Computed values

[HISS] ZrGeSb (P4/nmm), +2% uniaxial strain along [001], other dimensions held: theoretical band gap = 0.00 eV